First-principles data

PBEsol gives orthorhombic Co3Ni3Cd2N2 (Pmmm, orthorhombic) a formation energy of -0.1 eV/atom.